Computed values

Within HSE06 hybrid DFT, a niobium-on-zirconium substitution in ferroelectric orthorhombic ZrO2 is found to have a distance from the Nb atom to its nearest neighbour, O (charge -4) of 2.10 Å, a displacement of the Nb atom from the lattice site (charge -4) of 0.62 Å, a distance from the Nb atom to its nearest neighbour, O (charge -5) of 2.10 Å and a displacement of the Nb atom from the lattice site (charge -5) of 0.65 Å.